optB88-vdW//rev-vdW-DF2 gives adsorbed Ru(CO)3 on Ru(0001) with preadsorbed O at 12.6 atoms/nm² (simulation cell of 1.59 nm² in the surface plane) (remark: the same calculation in rev-vdW-DF2 missed its lab check on clean surfaces; the clean surface's cell may differ in width; it binds differently on the clean surface) a ΔE_ads relative to the clean surface (positive = weaker adsorption) of 1.46 eV.

r2SCAN+rVV10//rev-vdW-DF2 gives NH3 adsorbed on Mo(110) with a precoverage of 1.1 C6H6 nm⁻² (simulation cell of 1.75 nm² in the surface plane) (remark: the same calculation in rev-vdW-DF2 missed its lab check on clean surfaces; the clean surface's cell may differ in width) a ΔE_ads relative to the clean surface (positive = weaker adsorption) of 0.11 eV.